{"compound": "MgAl2", "space_group": "P-3m1, no. 164", "system": "(0001) face, 21.5 Å film", "method": "DFT (PBE)", "DOS near EF (about ±0.2 eV) [states/eV per atom]": 0.430}
{"compound": "Hg2In", "space_group": "I4/mmm, no. 139", "system": "(100) face, 9.2 Å film", "method": "LDA (VWN)", "DOS near EF (about ±0.2 eV) [states/eV per atom]": 0.357}